When a surface O atom (bonded to 4 Hf; 3.0 Å below the surface's top heavy atom; one of 6 alike) of (-111)-oriented monoclinic HfO2 with a hydroxylated surface holding 2.3 terminal OH, 2.3 bridged OH and 2.3 H2O per square nanometre is calculated with r²SCAN+rVV10, the d_min(O–Hf) is 2.11 Å and the maximum O–Hf bond length is 2.23 Å.